DFT results

* trigonal BaYCu2Pb2 intermetallic (P-3m1): AM05 density of electronic states g(E) within roughly 0.2 eV on either side of the Fermi level 0.470 states/eV per atom
* tetragonal Ba6MgAu intermetallic (I4/mmm): DFT (r2SCAN) density of electronic states g(E) within roughly 0.2 eV on either side of the Fermi level 1.132 states/eV per atom
* orthorhombic nickel silver oxide NiAg3O6 (Cmmm): r2SCAN+rVV10 density of electronic states g(E) within roughly 0.2 eV on either side of the Fermi level 0.618 states/eV per atom
* rhombohedral CuIn2Bi intermetallic (R3m), biaxial ε∥ = +2.4%, (0001) plane: PBEsol+D3(BJ) density of electronic states g(E) within roughly 0.2 eV on either side of the Fermi level 0.431 states/eV per atom, mean magnitude of the group velocity on the Fermi surface 9.097 10⁵ m/s
* tetragonal lead mercury telluride PbHgTe2 (P4/mmm): LAK density of electronic states g(E) within roughly 0.2 eV on either side of the Fermi level 0.507 states/eV per atom
* tetragonal Cu3AgIn5 intermetallic (I-4m2), [001], [100] shear strain component = +4.5%: BEEF-vdW density of electronic states g(E) within roughly 0.2 eV on either side of the Fermi level 0.327 states/eV per atom
* trigonal Mn6CAs2 (P-31m), at a pressure of 10 GPa: vdW-DF-cx density of electronic states g(E) within roughly 0.2 eV on either side of the Fermi level 1.246 states/eV per atom, largest local magnetic moment (spin contribution) 0.000 μ_B
* monoclinic AgCuZn4 intermetallic (C2/m): hybrid DFT (HSE06) (remark: doubtful: it relaxed to a cell whose proportions differ from the given one's by over 8%) density of electronic states g(E) within roughly 0.2 eV on either side of the Fermi level 0.186 states/eV per atom